rev-vdW-DF2//r2SCAN+rVV10 gives GaMe3 adsorbed on Ge(100)-(2×1), with one Cl on each dimer atom (coverage 0.78 per nm², reacted: split into GaC2H6Cl (with Cl from the surface, unbound) and CH3 (on Ge), 1 Ga-C bond opened) (remark: not checked against measurements; other products may be lower) a reactive chemisorption energy, gas-phase reference (negative = exothermic) of -1.35 eV.
harmonic transition-state theory on r2SCAN+rVV10//rev-vdW-DF2 gives the decomposition of adsorbed cyclo[CH(SiI)CHCHCHCH] to adsorbed cyclo[CH(Si)CHCHCHCH] and adsorbed I on Si-terminated tetragonal MoSi₂(112) (remark: the same calculation in rev-vdW-DF2 missed its lab check on barriers; close to its periodic image, so may depend on the cell's size; the saddle is mainly another motion than the bond's breaking) a log10 of the forward rate coefficient in s⁻¹ at 200 °C of 6.3, a log10 of the forward rate coefficient in s⁻¹ at 300 °C of 7.6, a log10 of the forward rate coefficient in s⁻¹ at 400 °C of 8.5 and a log₁₀(k_−1/s⁻¹), reverse step, per site with θ = 1 for each reacting adsorbate, T = 300 °C of 7.2.
HSE gives substitutional boron on the silicon site adjacent to a vacant germanium site in zincblende Si₀.₅Ge₀.₅ (ordered alloy, total magnetic moment 0 μB for q = -1 and 1 μB for q = -2) (remark: the same atoms are lower as another defect; the spin is unsure; the pair isn't bound at some charges; such values missed their lab check) a lattice relaxation energy in charge state -1, starting from the relaxed structure of charge state -2 of 0.22 eV, a SHR in charge state -1, from the geometry of charge state -2 of 17, a ħω_eff, charge state q = -1, along the -1/-2 configuration coordinate of 13 meV, a lattice relaxation energy in charge state -2, starting from the relaxed structure of charge state -1 of 0.15 eV, a SHR in charge state -2, from the geometry of charge state -1 of 17 and a ħω_eff, charge state q = -2, along the -1/-2 configuration coordinate of 9 meV.
PBEsol + Boltzmann transport with a constant relaxation time gives rocksalt LaTe in Fm3̄m (relaxed using the r2SCAN functional) (remark: the same calculation in r2SCAN missed its lab check on Hall coefficients for a constant mean free path; without dispersion, so weakly bound layers or chains may lie too far apart) an ordinary Hall coefficient R0 in the weak-field limit at 295 K (negative for electron-like carriers) of -3.67 ×10⁻¹⁰ m³/C.